Computed values

DFT-r2SCAN run on Ba₄SnGeBi₄ (space group Cm) finished: Ba₂GeBi₂–Ba₂SnBi₂ mixing energy (C2/m endmembers as reference) = 2.575 meV atom⁻¹